We ran PET-OMat-S (machine-learned potential) on neutral interstitial Ag (Ag(i)) in hexagonal perovskite Ba3LaRu2O9 (supercell size: 30 atoms, reference: pure elements) and found that its defect formation energy is 2.84 eV.
When a neutral Pd vacancy defect (VPd) in Pd2Ag2Al in I4/mmm (supercell size: 25 atoms, reference: pure elements) is calculated with SCAN+rVV10 (remark: doubtful: it includes the strain energy of another functional's geometry), the defect formation energy is 2.04 eV.
When a neutral Pd vacancy defect (VPd) in Sc2PtPd in P4/mmm (supercell size: 32 atoms, reference: pure elements) is calculated with r²SCAN, the defect formation energy is 1.81 eV.
We ran MS1 on a neutral Sb antisite on the Te site (SbTe) (site 8 of 9) in a sheet of Sc2Bi2Sb2Te9 (supercell size: 30 atoms, reference: pure elements) (remark: doubtful: it includes the strain energy of another functional's geometry) and found that its defect formation energy is 1.07 eV.
We ran rev-vdW-DF2 on a neutral N interstitial in Ir3B2 in Fdd2 (30-atom cell, B-rich) (remark: doubtful: it includes the strain energy of another functional's geometry) and found that its defect formation energy is 2.78 eV.
When a neutral Se antisite on the Ga site (SeGa) (site 4 of 4) in Ga4Se3S in C2/m (supercell size: 32 atoms, reference: pure elements) is calculated with PET-OMat-S (machine-learned potential) (remark: doubtful: it includes the strain energy of another functional's geometry), the defect formation energy is 2.49 eV.
When a neutral In vacancy defect (VIn) in AuAg6In2 in C2/m (supercell size: 36 atoms, reference: pure elements) is calculated with GGA-PBEsol, the defect formation energy is 1.34 eV.
When neutral interstitial B (B(i)) in La2Zn4Ga3Sn in P-4m2 (supercell size: 30 atoms, reference: pure elements) is calculated with r2SCAN+SOC (remark: doubtful: it includes the strain energy of another functional's geometry), the defect formation energy is 2.79 eV.
When a neutral Na antisite on the Li site (NaLi) in NaLiH2S2 in C2 (supercell size: 24 atoms, reference: pure elements) is calculated with r2SCAN+D4 (remark: doubtful: it includes the strain energy of another functional's geometry), the defect formation energy is 0.40 eV.
We ran r2SCAN+rVV10 on a neutral Si vacancy (site 1 of 4) in SnSi2 in P2/m (24-atom cell, Sn-rich) and found that its defect formation energy is 1.78 eV.
We ran PET-MAD-S 1.6 (machine-learned potential) on a neutral native Zr interstitial (Zr(i)) in Zr2Sn in I4/mmm (supercell size: 27 atoms, chemical potential limit: Sn-rich) and found that its defect formation energy is 5.25 eV.
We ran DFT-LDA on a neutral native Pd interstitial (Pd(i)) in PdNiCuIn2 in P3m1 (supercell size: 30 atoms, reference: pure elements) (remark: doubtful: it includes the strain energy of another functional's geometry) and found that its defect formation energy is -1.82 eV.
When a neutral Pt vacancy defect (Va(Pt)) (site 5 of 5) in VPt12Au3 in P4/mmm (supercell size: 32 atoms, reference: pure elements) is calculated with r²SCAN, the defect formation energy is 0.49 eV.
We ran HSE on neutral interstitial N (N(i)) in CaLa4Te5 in I4/m (supercell size: 30 atoms, reference: pure elements) (remark: doubtful: it includes the strain energy of another functional's geometry) and found that its defect formation energy is -1.58 eV.
When a neutral Sr vacancy in Sr2Ag5Ga3 in P-4m2 (30-atom cell, from the pure elements) is calculated with GGA-PBEsol, the defect formation energy is 3.14 eV.
We ran r2SCAN+rVV10 on a neutral Ir antisite on the Hf site (IrHf) (site 1 of 3) in Hf6Ir5Rh in P-1 (supercell size: 24 atoms, reference: pure elements) (remark: doubtful: it includes the strain energy of another functional's geometry) and found that its defect formation energy is 3.18 eV.